Formula  Space group  System  Theory  Remark  Result
cubic Y2O3  Ia-3  N on O's site next to Si on Y's site, charge +2, C1 symmetry  DFT-r2SCAN  -  average Si–O bond length over 3 bonds to the defect Si 1.677 Å; nitrogen–oxygen bond distance in the defect center 1.601 Å; net integrated spin magnetization 0 μ_B
amorphous InGaZnO4 (cooled at 3 K/ps)  -  Zn atom (bonded to 4 O at 1.94 to 2.09 Å), defect-free, quenched sample 6  HSE06 on r2SCAN geometries  such values missed their lab check; a learned potential made the glass; the sign means little, as η is near 1  C_Q(⁶⁷Zn) -12.5 MHz
amorphous In-Zn oxide (In:Zn = 5:1)  -  O atom (bonded to 4 In; 3.64 Å from the defect) at interstitial H (charge -1; as a hydroxyl; nearest metals In at 2.6 Å, In at 3.0 Å, In at 3.0 Å, In at 3.3 Å and In at 3.3 Å)  LAK on r2SCAN geometries  such values missed their lab check; a learned potential made the glass; the structure isn't a minimum in HSE06; it may ionize in a larger cell; metals trap two of the electrons, and in HSE06 such forms are almost never as stable as charge +1; includes a lasting rearrangement of the glass  ¹⁷O quadrupole coupling C_Q (eQV_zz/h) 0.99 MHz
gaseous RhCl2  -  name: rhodium dichloride  binary-encounter-Bethe (BEB) theory on G0W0 levels//ωB97X-D3(BJ)  not checked against measurements  total ionization cross section at an incident electron energy of 100 eV 12.1 Å²; total ionization cross section at an incident electron energy of 200 eV 9.62 Å²; total ionization cross section at an incident electron energy of 500 eV 5.68 Å²; total ionization cross section at an incident electron energy of 1000 eV 3.45 Å²
the reaction Rh(cod)(Cp)* → Rh(cyclo[CH2CH2CHCHCH2CHCHCH])(Cp)* + H* on Rh(211) precovered with 7.9 NH per nm²  -  1.78 nm² cell, cod: 1,5-cyclooctadiene  optB88-vdW//rev-vdW-DF2  the same calculation in rev-vdW-DF2 missed its lab check on clean surfaces' barriers; it binds differently on the clean surface  difference in gas-referenced transition-state energy between the covered and clean surfaces (covered − clean) 2.63 eV
vacuum-separated Hf0.5Zr0.5O2 (110) slab containing 8 cation layers and constructed from the monoclinic structure (space group P21/c)  -  alternately stacked Hf and Zr planes, 2 Cl replacing one O at a coverage of 1 substitution(s) per 38 Å² cell on each face  r2SCAN+rVV10  not checked against measurements; the k-mesh can miss a band edge  electron affinity χ referenced to the bulk CBM on the side with the higher vacuum level 4.58 eV; electron affinity measured from the bulk E_C to the lower of the two surface vacuum levels 4.43 eV
gas-phase protonolysis Ta(N(CH3)2)5 + H2O2 → Ta(N(CH3)2)4(OOH) + HN(CH3)2  -  -  PBE0-D3(BJ)//ωB97X-D3(BJ)  the same calculation in ωB97M-V missed its lab check on activation energies; part of the path wasn't followed, so the barrier may be higher  enthalpic barrier at 298 K from infinitely separated reactants along the singlet reaction path -37.3 kJ mol⁻¹
(0001)-oriented α-quartz (SiO2) with 9.7 × 10¹⁴ geminal surface hydroxyls per cm²  -  etch step (*O)SiCl3 + HCl(g) → *OH + SiCl4(g) (HCl breaking the last Si-O back bond; once the site has reacted with 1 HCl), 1.44 nm² supercell  rev-vdW-DF2//r2SCAN+rVV10  not checked against measurements  ΔE_ads prior to reaction (< 0 when bound) -0.33 eV; net energy change from isolated reactants to isolated products -0.08 eV; ΔE (separated reactants → adsorbed products) -0.56 eV; desorption energy E_des of the volatile product 0.49 eV
reaction SiH4* → SiH3* + H* on Si-terminated tetragonal MoSi2(112) precovered with 3.6 (Cp) per nm²  -  1.65 nm² surface supercell  rev-vdW-DF2  this method missed its lab check on clean surfaces' barriers; the barrier may be too high, as the path starts above the reactants' lowest state; the layer rearranges into a higher form than its reference, and a lower one may exist; the search may have missed a lower arrangement of the layer; the clean surface's cell may differ in width; it binds differently on the clean surface  difference in gas-referenced transition-state energy between the covered and clean surfaces (covered − clean) 0.62 eV
a free-standing (110) film of 8 cation layers cut from tetragonal (P42/nmc) HfO2  -  indexed on a 3.6 × 3.6 × 5.2 Å cell, bare  r2SCAN+rVV10  not checked against measurements; it may have no barrier to the lower form; only metastable  average metal–oxygen bond distance for O bonded to 2 cations on the side with the lower vacuum level 2.02 Å; mean Bader (AIM) charge per O atom bonded to 2 cations at the face whose vacuum level lies lower -1.27 e; average metal–oxygen bond distance for O bonded to 3 cations on the side with the lower vacuum level 2.07 Å; mean Bader (AIM) charge per O atom bonded to 3 cations at the face whose vacuum level lies lower -1.31 e; average metal–oxygen bond distance for O bonded to 4 cations on the side with the lower vacuum level 2.24 Å; mean Bader (AIM) charge per O atom bonded to 4 cations at the face whose vacuum level lies lower -1.34 e
gaseous IrCl3Br  -  name: bromotrichloroiridium  G0W0@ωB97X-D3(BJ)//ωB97X-D3(BJ)  not checked against measurements; a ground state's spin is unsure  binding energy of occupied level 25 counted down from the HOMO, degenerate levels counted once 24.5 eV; binding energy of occupied level 26 counted down from the HOMO, degenerate levels counted once 25.2 eV; binding energy of occupied level 27 counted down from the HOMO, degenerate levels counted once 25.8 eV
Ru  P6_3/mmc, #194  ordered Be-for-Ru substitution (1 per 16 Ru sites), P-6m2 Ru15Be cell, zero net charge, [0001] tensile loading, transverse and shear stresses relaxed  DFT-PBEsol  -  true tensile stress at 15% strain 35.7 GPa; true tensile stress at 17.5% strain 34.3 GPa
the gas-phase abstraction Zn(CH3)2 + NH2 → Zn(CH2)(CH3) + NH3  -  -  PBE0-D3(BJ)//ωB97X-D3(BJ)  -  enthalpy of reaction at 298 K -27.2 kJ mol⁻¹
C vacancy-H complex in the near-interface region of SiO2 on polar faces of 4H-SiC  -  3.8 Å deep in 4H-SiC, interface 1, Si-face (0001) 4H-SiC/SiO2  DFT-HSE06  one site in one model; a metastable level; this method missed its lab check  ε(+3/+2) − E_VBM, 4H-SiC 0.65 eV; ε(+2/+1) − E_VBM, 4H-SiC 0.56 eV
Ge(100)-(2×1):H (one H on each dimer atom) after adsorbing 1.6 HF per nm²  -  surface unit cell of 1.28 nm²  r2SCAN+rVV10  a rebuilt layer, which a real surface needn't reach; from a provisional projection  average ICOHP of the F-Ge bonds for added F coordinated to 1 Ge -6.79 eV; mean fluorine–germanium bond order (ICOBI) for added fluorine bound to 1 Ge 0.65
hexagonal GaN  -  complex formed by a tin-for-gallium substitution and hydrogen at an interstitial site (Sn_Ga–H_i), total magnetic moment 1 μB for q = +1 and 0 μB for q = 0, metastable configuration at q = +1  DFT-HSE06  one charge is never the lowest (negative U); such barriers missed their lab check, and real ones can be far lower  ΔE_b for e⁻ capture (Marcus), initial charge state +1 0.33 eV; height of the crossing point above the initial-state minimum in the configuration coordinate diagram, hole capture at q = 0 0.07 eV; Marcus barrier height for hole trapping at the defect with charge 0 0.01 eV